crystal  case  method  remark  result
hydroxylated wurtzite ZnO(0001), with 5.6 bridging OH per nm²  reaction O-H* + HfCp(NMe2)3 → O-Hf(C5H5)(NMe2)2* + HNMe2 (HfCp(NMe2)3 = (cyclopentadienyl)tris(dimethylamido)hafnium), 1.08 nm² cell, gas at 10 Pa  transition-state theory on r2SCAN+rVV10  this method missed its lab check on sticking probabilities; a lower path may exist; a lower, reacted state exists; includes a rearrangement of the surface; other bonds change too; the adsorbed molecule has a nearly broken bond; the polar slab has an unscreened field  Arrhenius activation energy referenced to the adsorbed state at 250 °C 0.04 eV; base-10 logarithm of the Arrhenius A factor for reaction from the adsorbed precursor state in s⁻¹ at 250 °C 12.5; log10 of the forward rate constant from the adsorbed state (s⁻¹) at 250 °C 12.1
amorphous Si3N4 with surface densities of 4.3 NH2 and 4.3 NH per nm²  reaction N-H* + Ru(EtCp)2 → N-Ru(EtCp)* + EtCpH (Ru(EtCp)2 = bis(ethylcyclopentadienyl)ruthenium) at a full inhibitor layer of phenol (bound by phenol → C6H5O* + H*; 1.7 per nm²), less one molecule per cell,, 1.16 nm² slab cell, gas phase at 10 Pa  transition-state theory on ωB97M-V//r2SCAN+rVV10  not checked against measurements; an unconfirmed saddle; its edge-sharing tetrahedra may be unusually reactive; one patch of a glass that a learned potential made; the slab has a lower form; with estimated vibrations  Arrhenius activation energy referenced to the adsorbed state at 250 °C 2.76 eV; log10 of the forward rate constant from the adsorbed state (s⁻¹) at 250 °C -13.7; log10 of the reverse rate constant in s⁻¹ at 250 °C 8.3; log10 of the fraction of impinging molecules that react at 250 °C -20.7
SiO2 (amorphous, dried, strained exposed Si, 1.4 free OH/nm²)  reaction HfCl4 → HfCl3* + Cl*, 1.45 nm² slab cell, gas phase at 10 Pa  transition-state theory on rev-vdW-DF2//r2SCAN+rVV10  this method missed its lab check on sticking probabilities; one patch of a glass that a learned potential made; other bonds change too; the slab has a lower form; with estimated vibrations  base-10 logarithm of the per-site net rate in s⁻¹ at 150 °C, assuming no competing reactions -3.4; base-10 logarithm of the per-site net rate in s⁻¹ at 250 °C, assuming no competing reactions -1.3; base-10 logarithm of the per-site net rate in s⁻¹ at 350 °C, assuming no competing reactions -1.1; base-10 logarithm of the per-site net rate in s⁻¹ at 450 °C, assuming no competing reactions -1.0
bare Co(0001)  reaction CoCp(CO)2 → Co(C5H5)(CO)* + CO* (CoCp(CO)2 = dicarbonyl(cyclopentadienyl)cobalt) at a full inhibitor layer of (dimethylamino)trimethylsilane (bound by SiMe3(NMe2) → SiC5H14N* + ½ H2; 2.0 per nm²), less one molecule per cell,, 1.47 nm² cell  optB88-vdW//r2SCAN+rVV10  not checked against measurements  ETS relative to the separated reactants -2.57 eV; ΔE‡ (from the adsorbed state) 0.14 eV; increase in TS energy caused by the inhibitor, relative to the uninhibited surface, each at its best site -0.24 eV; final-state energy with products adsorbed, relative to reactants at infinite separation -2.92 eV
bare Cu(111)  (2,4-dimethylpentadienyl)(ethylcyclopentadienyl)ruthenium adsorbed on a full inhibitor layer of 3-hexyne (bound by hexyne → C6H9* + ½ H2; 2.7 per nm²), less one molecule per cell,, 1.48 nm² cell, gas at 10 Pa  transition-state theory on r2SCAN+rVV10  not checked against measurements; with estimated vibrations  log10 θeq of the intact molecule at 250 °C, neglecting reactions -6.7
bare TiN(100)  reaction MoCl5 → MoCl4* + Cl* at a full inhibitor layer of iodoethane (bound by EtI → C2H5* + I*; 1.7 per nm²), 1.78 nm² cell  r2SCAN+rVV10  not checked against measurements; its electronic state is in doubt; the inhibitors move aside, over an unknown barrier  ETS relative to the separated reactants -4.48 eV; ΔE‡ (from the adsorbed state) 0.98 eV; increase in TS energy caused by the inhibitor, relative to the uninhibited surface, each at its best site 1.15 eV; final-state energy with products adsorbed, relative to reactants at infinite separation -5.31 eV
a-Ta2O5 (4.7 OH/nm²)  reaction Mo(MeCp)(CO)2(NO) → Mo(MeCp)(CO)(NO)* + CO (Mo(MeCp)(CO)2(NO) = dicarbonyl(methylcyclopentadienyl)(nitrosyl)molybdenum), 1.27 nm² slab cell, gas phase at 10 Pa  transition-state theory on rev-vdW-DF2//r2SCAN+rVV10  this method missed its lab check on sticking probabilities; one patch of a glass that a learned potential made; other bonds change too; the slab has a lower form; with estimated vibrations  base-10 logarithm of the per-site net rate in s⁻¹ at 150 °C, assuming no competing reactions -8.1; base-10 logarithm of the per-site net rate in s⁻¹ at 250 °C, assuming no competing reactions -7.1; base-10 logarithm of the per-site net rate in s⁻¹ at 350 °C, assuming no competing reactions -6.4; base-10 logarithm of the per-site net rate in s⁻¹ at 450 °C, assuming no competing reactions -5.8
a-HfO2 (6.7 OH/nm²)  reaction Hf(NEtMe)4 → HfC12H32N4(H)* (in which the surface's O-H bond parts, with what it took from the surface in brackets; Hf(NEtMe)4 = tetrakis(ethylmethylamido)hafnium) at a full inhibitor layer of (dimethylamino)trimethylsilane (bound by SiMe3(NMe2) + H* → SiC3H9* + C2H7N; 2.5 per nm²), 1.19 nm² slab cell, gas phase at 10 Pa  transition-state theory on r2SCAN+rVV10  not checked against measurements; a product has no bond to the surface, and might desorb; an unconfirmed saddle; one patch of a glass that a learned potential made; with estimated vibrations  log10 of the reverse rate constant in s⁻¹ at 250 °C 12.6